Calculated properties

With WC, we obtain for Cd₃STe₂ (Imm2) a mean atomic volume of 30.9 A^3/atom.

Calculations on Cs₂CuMnI₅Cl (Fmm2) (magnetic ordering: 120° spiral) with r2SCAN yield a maximum local spin moment of 3.935 μ_B and a ΔE vs. the calculation with initially parallel spins of 12.00 meV per Mn atom.

Calculations on TiCo₈ (I4/mmm) with PBEsol yield a ΔHf of -0.09 eV/atom.

With GFN1-xTB (tight binding), we obtain for InGa₂Al₂P₅ (Imm2) a mean atomic volume of 22.6 A^3/atom.

With LDA, we obtain for PtMoO₄ (P2/c) a calculated VBM–CBM gap of 0.00 eV.

Calculations on ScCrIr₆ (P4/mmm) (cell parameters taken from TiCrIr₆) with r2SCAN yield a calculated VBM–CBM gap of 0.00 eV.

Calculations on USn (P6₃/mmc) with LDA yield a D(E) averaged from about 0.2 eV below to about 0.2 eV above EF of 2.677 states/eV per atom, a Fermi velocity averaged over the Fermi surface of 1.517 10⁵ m/s, a DOS spin polarization near EF of 34.87 % and a maximum local spin moment of 2.008 μ_B.

Calculations on NbWCN (Pm) (-1.5% biaxial strain in the (001) plane) with rev-vdW-DF2 yield a D(E) averaged from about 0.2 eV below to about 0.2 eV above EF of 0.293 states/eV per atom.

With r2SCAN+SOC, we obtain for Ba2IrO4 (I4/mmm) (+1.6% biaxial strain in the (100) plane, other dimensions held) a D(E) averaged from about 0.2 eV below to about 0.2 eV above EF of 0.442 states/eV per atom.

With SCAN, we obtain for ZrW₂ (Fd3̄m) a calculated VBM–CBM gap of 0.00 eV. As measured, ZrW2 (Fd-3m) has a band gap of 0 eV (a metal, no gap).

With PET-OMAD-S (machine-learned potential), we obtain for In₃Al₂PSb₄ (C2) (biaxially strained by +3% in the (001) plane) a mean atomic volume of 31.0 A^3/atom.

With GAM, we obtain for CaSiSe₃ (Pm3̄m) (remark: without LO-TO splitting) a top zone-centre optical mode of 141 1/cm.